Simulation summary

Within r²SCAN, an O atom (bonded to 3 In and 1 Ga at 1.84 to 2.57 Å) in In-Ga-O in the amorphous phase (In:Ga at. ratio 2:1) (quenched structure 4, no defects) (remark: such values missed their lab check; a learned potential made the glass) is found to have a ¹⁷O C_Q of 2.98 MHz and a ηQ of 0.65.